Calculated properties

## Mn2GaAl2Si (space group P4mm)
r²SCAN+rVV10 results
DOS near E$_{F}$ (about ±0.2 eV): 0.334 states/eV per atom
electron spin polarization in an energy window around E$_{F}$: -14.37 %
largest atomic spin magnetic moment: 2.272 Bohr magnetons

## L12 Pt3Ag (space group Pm-3m), +1.5% biaxial strain in the (110) plane
WC results
DOS near E$_{F}$ (about ±0.2 eV): 0.895 states/eV per atom

## Al1 Au1 Se5 Y2 (space group P3m1)
LAK results
DOS near E$_{F}$ (about ±0.2 eV): 0.095 states/eV per atom

## As1 In4 N3 (space group Amm2), +1% biaxial strain in the (010) plane
GGA-PBEsol results
DOS near E$_{F}$ (about ±0.2 eV): 0.125 states/eV per atom

## CdI2-type FeBr2 (space group P-3m1), +0.5% uniaxial strain along [11-20]
LDA results
DOS near E$_{F}$ (about ±0.2 eV): 0.866 states/eV per atom
⟨v$_{F}$⟩: 1.222 10⁵ m/s
electron spin polarization in an energy window around E$_{F}$: -99.98 %
largest atomic spin magnetic moment: 3.474 Bohr magnetons
strain energy: 0.165 meV atom⁻¹
σ (uniaxial, tension positive): 0.353 GPa
experiment: unstrained FeBr2 (hexagonal, P-3m1): ordered moment 4.4 μB (for Fe, neutron diffraction)

## CuSe (copper monoselenide) (space group Pmmn), on the lattice of CuTe
rVV10 results
DOS near E$_{F}$ (about ±0.2 eV): 0.656 states/eV per atom
⟨v$_{F}$⟩: 4.216 10⁵ m/s

## Sn3GePb2 (space group Imm2)
GGA-PBE results
DOS near E$_{F}$ (about ±0.2 eV): 0.199 states/eV per atom
G$_{VRH}$: 17.05 GPa
Hill-averaged Young's modulus: 43.49 GPa

## Mo$_{2}$FeB$_{2}$ (molybdenum iron boride) (space group P4/mbm), -1% uniaxial strain along [100]
GGA-PBE results
DOS near E$_{F}$ (about ±0.2 eV): 0.530 states/eV per atom
electron spin polarization in an energy window around E$_{F}$: -29.92 %
largest atomic spin magnetic moment: 1.643 Bohr magnetons

## RuIr2Co (space group C2/m)
GGA-PBE results
DOS near E$_{F}$ (about ±0.2 eV): 1.158 states/eV per atom
⟨v$_{F}$⟩: 4.160 10⁵ m/s
electron spin polarization in an energy window around E$_{F}$: -8.75 %
largest atomic spin magnetic moment: 1.272 Bohr magnetons

## As2 Cd1 La1 Li1 (space group Pmmm), at 5 GPa
GGA-PBEsol results
remark: doubtful
DOS near E$_{F}$ (about ±0.2 eV): 0.319 states/eV per atom

## HfNb2TiC4 (space group C2/m)
PW91+SOC results
DOS near E$_{F}$ (about ±0.2 eV): 0.328 states/eV per atom

## Co2 Fe1 Pt1 (space group Pmm2)
GGA-PBE results
DOS near E$_{F}$ (about ±0.2 eV): 0.886 states/eV per atom
⟨v$_{F}$⟩: 2.655 10⁵ m/s
electron spin polarization in an energy window around E$_{F}$: -59.13 %
largest atomic spin magnetic moment: 2.713 Bohr magnetons

## SrRuO$_{3}$ (SRO) (space group I4/mcm)
r²SCAN results
DOS near E$_{F}$ (about ±0.2 eV): 0.241 states/eV per atom
electron spin polarization in an energy window around E$_{F}$: -94.39 %
largest atomic spin magnetic moment: 1.113 Bohr magnetons
experiment: SrRuO3 (perovskite, Pnma): ordered moment 1.4 μB (for Ru, neutron diffraction)

## ZrC (zirconium monocarbide) (space group Fm$\bar{3}$m), on the lattice of TaC
r²SCAN results
DOS near E$_{F}$ (about ±0.2 eV): 0.123 states/eV per atom

## Ca1 Ce1 Fe2 O6 (space group R32), at 8 GPa
GGA-PBE results
remark: doubtful
DOS near E$_{F}$ (about ±0.2 eV): 0.779 states/eV per atom
electron spin polarization in an energy window around E$_{F}$: -63.33 %

## InNaO (space group P4/mmm)
WC results
DOS near E$_{F}$ (about ±0.2 eV): 0.221 states/eV per atom